Calculated properties

C24H32Br6N4Pb [P-1] by r²SCAN+rVV10 → field gradient Vzz (Pb) 13.2 ×10²¹ V/m², field gradient's asymmetry (Pb) 0.23